Task: estimate the r²SCAN result for ordered Mg$_{0.75}$Cd$_{0.25}$O (Pmmm) (ε_[100] = +0.75%, uniaxial).
Answer: volume 10.4 Å3/atom

Task: estimate the r²SCAN result for Sn5C2Ge3 (R3m) (at 4 GPa).
Answer: cell length a 3.950 angstrom, lattice constant c 49.50 angstrom, density ρ 6.223 g/cm³, mean nearest-neighbour distance 2.352 angstrom and d$_{avg}$ (Sn site to first-shell neighbours) 2.384 angstrom

Q: What does MACE-MPA-0 (machine-learned potential) give for VNbCN (P4/nmm) (remark: doubtful: it relaxed to a cell whose proportions differ from the given one's by over 8%)?
A: The volume is 10.5 Å3/atom.

Task: estimate the LDA result for Rb$_2$AsF$_5$ (I4mm).
Answer: volume 17.4 Å3/atom

Task: estimate the r²SCAN result for Sc$_2$Ni$_2$Zn (Immm).
Answer: density of electronic states g(E) within roughly 0.2 eV on either side of the Fermi level 0.598 states/eV per atom, Drude ħω_p (rms average over x, y and z) 4.260 eV and ρ × λ (directional average) 12.29 10⁻¹⁶ Ω m²

Q: What does PBEsol+DMFT give for ordered CuS$_{0.5}$Te$_{0.5}$ (P-4m2) (+1.6% isotropic strain within the (100) plane)?
A: The computed band gap is 0.00 eV.

Q: What does HISS give for TaZnGaSi (I-4m2)?
A: The computed band gap is 0.00 eV.

Q: What does r²SCAN give for Sr$_3$Ag$_2$Cu$_2$P$_4$ (P-3m1)?
A: The formation energy per atom is -0.69 eV/atom.

Q: What does r²SCAN give for Ca$_2$Ta$_2$O$_7$ (C2/m)?
A: The static k value is 9.3.
As measured, Ca2Ta2O7 (monoclinic weberite polytype) has a static permittivity of 22.6 (ceramic, microwave frequency, corrected for porosity).

Q: What does GGA-PBEsol give for ordered AlAs$_{0.5}$Sb$_{0.5}$ (P-4m2) (ε_[110] = -0.5%, uniaxial)?
A: The volume is 25.8 Å3/atom.

Task: estimate the GGA-PBEsol result for Cs$_3$SO$_4$F (P-43m).
Answer: static k value 7.5

Task: estimate the HSE result for MnFe$_2$Sn (Fm-3m) (remark: not the ground state; doubtful).
Answer: elastic constant C$_{11}$ -210.7 GPa, elastic constant C$_{12}$ 204.5 GPa and elastic constant C$_{44}$ -265.6 GPa

Q: What does r2SCAN+D3(BJ) give for I$_8$BrCl$_3$ (P1) (-2.25% isotropic strain within the (100) plane)?
A: The softest optical mode frequency at q = 0 (negative if unstable) is 14.62 cm^-1.

Q: What does HSE give for ordered YSc$_{0.5}$In$_{0.5}$N$_2$ (P4/mmm) (-1.5% isotropic strain within the (001) plane)?
A: The computed direct band gap is 1.040 eV, the strain energy is 7.470 meV per atom and the mean in-plane normal stress in the tension-positive convention is -6.186 GPa.

Q: What does optB88-vdW give for Sn2Ge7Si3 (P3m1)?
A: The volume is 25.1 Å3/atom.

Task: estimate the HSE result for pyrite-type SiO$_2$.
Answer: computed band gap 6.64 eV
When SiO2 (α-quartz, P3121) is measured, the band gap is 8.9 eV.

Q: What does GGA-PBEsol give for HfTa$_2$N (P4/nmm)?
A: The density of electronic states g(E) within roughly 0.2 eV on either side of the Fermi level is 0.641 states/eV per atom.

Q: What does evGW0@PBEsol give for BaVAsO$_6$ (P312)?
A: The computed band gap is 3.81 eV.

Q: What does GGA-PBEsol give for In3Ga2Al2N7 (I-4m2) (remark: without LO-TO splitting)?
A: The highest optical phonon frequency at Γ is 722 cm^-1.

Task: estimate the HSE result for YTaN$_2$O (Fmm2) (in the unit cell of LaTaN$_2$O).
Answer: mean nearest-neighbour distance 2.067 angstrom and mean Y-site bond distance (CN = 8) 2.657 angstrom

Task: estimate the r²SCAN result for TiZr$_2$N$_3$ (P6$_3$/mmc).
Answer: density ρ 5.686 g/cm³, mean nearest-neighbour distance 2.134 angstrom, cell length a 3.696 angstrom, lattice constant c 13.44 angstrom and mean Zr-site bond distance (CN = 4) 2.144 angstrom

Q: What does BLYP give for Fe$_2$Co$_3$Ni (P4mm)?
A: The net magnetization is 1.73 μB per atom.

Task: estimate the vdW-DF2 result for Mo$_2$AlRh (Pmm2).
Answer: computed band gap 0.00 eV

Q: What does GGA-PBEsol give for Pb$_4$HgSe$_3$Te$_2$ (R3m) (remark: without LO-TO splitting)?
A: The highest optical phonon frequency at Γ is 138 cm^-1.

Q: What does HSE give for Mo2AuC (R3m)?
A: The density of electronic states g(E) within roughly 0.2 eV on either side of the Fermi level is 0.615 states/eV per atom and the avg. Fermi velocity v$_F$ is 3.682 10⁵ m/s.

Q: What does MACE-MPA-0 (machine-learned potential) give for TiMn$_2$Ga (Fm-3m) (+2.4% isotropic strain within the (001) plane)?
A: The strain energy is 8.085 meV per atom and the mean in-plane normal stress in the tension-positive convention is 3.848 GPa.

Q: What does r²SCAN give for MgZn3Ge4O12 (C2)?
A: The density ρ is 5.255 g/cm³, the mean nearest-neighbour distance is 1.799 angstrom, the cell length a is 9.725 angstrom, the length of lattice vector b is 9.038 angstrom, the lattice constant c is 5.179 angstrom and the lattice angle β of the conventional cell is 102.6 deg.

Q: What does LDA give for Ga$_2$AlNAs$_2$ (P3m1)?
A: The formation energy per atom is -0.21 eV/atom.

Task: estimate the r²SCAN result for CaMgAgY (F-43m) (ε_[110] = +2.4%, uniaxial) (remark: without LO-TO splitting).
Answer: highest optical phonon frequency at Γ 231 cm^-1

Task: estimate the r²SCAN result for Nb$_4$GaGeC$_2$ (P-6m2).
Answer: volume 14.4 Å3/atom

Q: What does r²SCAN give for Cu$_4$Al (C2/m)?
A: The electron-phonon resistivity at 300 K is 3.9 μΩ-cm.

Task: estimate the r²SCAN result for PbZn$_3$S$_2$Te$_2$ (R3m) (in the unit cell of CdZn$_3$S$_2$Te$_2$).
Answer: softest optical mode frequency at q = 0 (negative if unstable) -25.10 cm^-1